## BMe3 adsorbed on Ru(0001), with a quarter layer of O in hcp hollows (2×2), coverage 0.99 per nm², intact
vdW-DF2 results
remark: not checked against measurements
adsorption energy, negative when adsorption is favourable: -0.45 eV

## AlI on Al/Ni-terminated NiAl(110) with 10.7 preadsorbed O atoms/nm², simulation cell of 0.94 nm² in the surface plane
r2SCAN+rVV10//rev-vdW-DF2 results
remark: the same calculation in rev-vdW-DF2 missed its lab check on clean surfaces; the surface itself rearranges
surface binding energy of the adsorbate, E_b (negative if bound): -4.38 eV
coverage-induced change in adsorption energy from the clean surface (positive if weaker): -1.42 eV